Simulation summary

DFT-LDA predicts that ordered WSe1.2Te0.8 in P-3m1 (constrained to the Pt5Se6Te4 lattice) has a calculated VBM–CBM gap of 0.00 eV. GGA-PBEsol predicts that RbMgBiCl6 in P312 has a total (electronic + ionic) dielectric constant of 7.4. LMBJ gives PbSbAsO6 in P312 (constrained to the BaSbAsO6 lattice) a CBM effective mass of 0.43 m₀. r2SCAN meta-GGA predicts that SrRhAg2F8 in I-4m2 (at 4 gigapascals) has a V/N of 13.1 Å³ per atom. HSE06 hybrid DFT gives ZnCN2 in P63/mmc a C33 of 406.1 GPa, a C44 of 10.17 GPa and a νH of 0.378. r2SCAN meta-GGA predicts that TaTi5Pt2 in P-4m2 (on the lattice of TaTi5Fe2) has a B0 of 243 GPa. vdW-DF2 predicts that Y2V2O7 in Fd-3m (+2.25% (111) biaxial strain) has a magnetic moment per atom of 0.18 μ_B/atom. MACE-MPA-0 (machine-learned potential) predicts that Hf5ZrO3 in R3 has a formation energy per atom of -1.79 eV per atom. r2SCAN meta-GGA predicts that KYIn2Cl6 in R3 (ordered R3 structure with 40% unlike-atom pairs) has an a-axis length of 7.886 Å, a c of 17.82 Å, a density of 2.961 g/cm^3 and an avg. NN distance rNN of 2.780 Å. r2SCAN meta-GGA predicts that Cs2Lu2Bi2S in I4/mmm (under uniaxial strain of +2.4% in the [100] direction) has a density of states N(E) averaged over approximately EF ± 0.2 eV of 0.242 states/eV per atom, an E(ε) − E(0) of 4.823 meV/atom and a uniaxial stress (tension positive) of 1.778 GPa. TPSSh predicts that C6H11NSe5 in P1 (at 6 GPa) has a calculated minimum direct energy gap of 1.886 eV. r²SCAN+D3(BJ) predicts that 2H-NbTe2 in P63/mmc has a density of states N(E) averaged over approximately EF ± 0.2 eV of 0.984 states/eV per atom. r²SCAN+rVV10 gives Hf2BiAs in R-3m a V/N of 22.5 Å³ per atom. GGA-PBEsol gives Fe6TlSn in P4/mmm (constrained to the Fe6AlSn lattice) an avg. NN distance rNN of 2.498 Å and an average distance from the Tl site to its 8 nearest neighbors of 2.528 Å. r²SCAN+D4 predicts that dry ice (carbon dioxide) (at 4 gigapascals) has a CBM effective mass of 0.80 m₀. r²SCAN+rVV10 gives W3TaSe8 in P-6m2 a density of states N(E) averaged over approximately EF ± 0.4 eV of 0.203 states/eV per atom. DFT-LDA predicts that Ti3Pd2PtIn3 in P-62m (+3.6% uniaxial strain along [0001]) has a magnetic moment per atom of 0.00 μ_B/atom. PET-MAD-S 1.6 (machine-learned potential) gives PdNiGe2 in P21/m (ε = -3.6% along [001], all other strain components zero) an E(ε) − E(0) of 11.41 meV/atom and a uniaxial stress (tension positive) of -7.067 GPa. HSE06 hybrid DFT gives Sc2HfPd in P4/mmm a V/N of 20.7 Å³ per atom. HSE06 hybrid DFT gives Nb3GaN in Cmcm (-0.8% (001) biaxial strain) a density of states N(E) averaged over approximately EF ± 0.2 eV of 0.398 states/eV per atom, an E(ε) − E(0) of 2.401 meV/atom and a direction-averaged in-plane stress σip (positive for tension) of -3.379 GPa. SCAN predicts that M'-LuTaO4 in P2/c (+1.5% biaxial strain in the (010) plane, other dimensions held) has a direction-averaged hole mass mh (harmonic mean) of 1.395 m₀. PET-OMat-S (machine-learned potential) gives Fe3ZnGe2 in P6/mmm a B0 of 123 GPa. r2SCAN meta-GGA predicts that ordered Ba0.25Ca0.75S in Cmmm has a G_Hill of 35.93 GPa, a Young's modulus (Voigt–Reuss–Hill average) of 88.76 GPa, a νH of 0.235, a longitudinal sound speed in the polycrystalline material of 5.771 km s⁻¹ and a vt (polycrystal) of 3.396 km s⁻¹. PET-MAD-S 1.6 (machine-learned potential) predicts that TaMo2N3 in R32 has a B0 of 236 GPa.